Task: estimate the RPBE result for Cl at the asymmetric 104° grain boundary (2 -3 5)/(-1 0 -1) in MnP-type NiSi (lowest arrangement found, 3.16 solute atoms per nm²) (remark: not checked against measurements; the solute changed the boundary's structure; a lower structure may exist).
Answer: segregation energy from its most stable site in bulk NiSi (negative if bound) (mean per solute atom) -4.72 eV